Simulation summary

Crystal & System & Functional & Cd-Te distance (bond to the leaving group) [Å] & Magnitude of the imaginary frequency [cm-1] \\
\hline
fourth transition state in the aqueous oxidation of the Cd-Te bond of Cd(OH)(H2O)2-TeH (a cluster model of CdTe) by H2O2 & 3 further explicit waters, etchant at 1 mol/L, multistep oxidation; at this point: Te-O forms and 2 H transfers & B3LYP-D4/C-PCM & 2.825 & 613 \\